Calculated properties

| compound | symmetry | case | method | remark | mean spacing of the layers [Å] |
|---|---|---|---|---|---|
| CuSnO₂ | P4mm | 2D form, 3 layers | rVV10 | doubtful | 4.383 |
| Hf₂Se₃Te | Cm | - | PBE+D3(BJ) | - | 6.264 |
| HfS3 | P21/m | - | PBE+D3(BJ) | - | 8.806 |
| HfTiAs2Br2 | Pm | - | PBE+D3(BJ) | - | 6.135 |